We ran BLYP on lithium disulfide (Fmmm) and found that its harmonic mean of the directional hole effective masses is 0.814 m₀.

We ran HSE06 on a neutral F monovacancy (V_F) (5-fold site) in AgCs2F5 (P4/mmm) (32-atom supercell, referenced to the pure elements) (remark: doubtful: it includes the strain energy of another functional's geometry) and found that its E_f is 1.31 eV.